Simulation summary

crystal & symmetry & system & method & remark & N 1s XPS chemical shift vs. N on the O site (q = -1) [eV] & initial-state component of the N 1s XPS chemical shift, referenced to nitrogen substituting for oxygen in the -1 charge state [eV] & final-state contribution to the N 1s core-level shift relative to N on the O site in charge state -1 [eV] \\
\hline
InGaZnO4 & P2/m & N on O's site next to Sn on Ga's site, Ga and Zn ordered in rows, charge 0, on the O site with 2 Ga at 1.88 to 2.15 Å and 2 Zn at 1.97 Å, atom: N with 1 Ga at 1.88 Å, 2 Zn at 1.95 to 1.96 Å and 1 Sn at 2.06 Å, part of the defect & r2SCAN ΔSCF & such values missed their lab check & 0.76 & 0.80 & -0.04 \\